## Ba2RuInO6 (barium ruthenium indium oxide) (Fm-3m), +1.5% biaxial strain in the (111) plane, other dimensions held
HSE06 hybrid DFT results
remark: not the ground state
lowest zone-centre optic mode frequency (negative when imaginary): 61.16 cm-1